Calculated properties

Ni grain-boundary diffusion in fcc Rh along the Σ5 (310)[001] symmetric tilt boundary
functional: RPBE
remark: the same calculation in r2SCAN missed its lab check
migration barrier of the Ni interstitial or interstitialcy (along [001]): 0.92 eV